First-principles data

Within RPBE + dilute-defect thermodynamics, monoclinic AlAu [P2₁/m] (Al excess of 0.2 at.%, monoclinic cell setting with β = 92°) (remark: the same calculation in r2SCAN missed its lab check on diffusion in compounds; a lower path may exist) is found to have a Q_eff for Au vacancy-mediated diffusion, ∥ b, 300 °C (E_f + Em) of 1.01 eV, an Arrhenius activation energy of Db for the Al antisite-vacancy pair at 300 °C, including defect formation and migration of 0.74 eV, an Arrhenius activation energy of Db for the Au antisite-vacancy pair at 300 °C, including defect formation and migration of 3.25 eV, an effective Ea of diffusion by the divacancy mechanism at 300 °C, b direction, sum of formation and migration energies of 1.50 eV and an effective activation energy for diffusion via Al interstitials along the b axis at 300 °C (formation + migration) of 1.45 eV.

Within HSE06, interstitial Na in rhombohedral Sb2Te3 [R-3m] (remark: a lower state may be missing; this method missed its lab check) is found to have a maximum stable charge state of 1 e and a lower end of the stable charge-state range of 0.00 e.

The B–N complex (B_{Si}–N_{Si}) in Si-I (charge -1, spin 1/2, about C3v symmetry, nucleus: Si with 1 B at 2.01 Å and 3 Si at 2.36 to 2.38 Å, 2.01 Å from the atom with the most spin, mean of 3 alike) was studied in r2SCAN on HSE06 geometries (remark: sensitive to the k-mesh), where its N↑ − N↓ in the atom's Voronoi cell equals 0.010 electrons.

Within r2SCAN, polar orthorhombic Hf₀.₅Zr₀.₅O₂ with Ge substituting for 6.25% of the cations (lattice-matched to the polar phase's (001) plane under -2% biaxial strain, own minimum-energy orientation, cation disorder from a single Hf₁₅Zr₁₅Ge₂O₆₄ SQS) (remark: not checked against measurements) is found to have an energy relative to the polar orthorhombic Pca2_1 film of -5.6 meV per formula unit.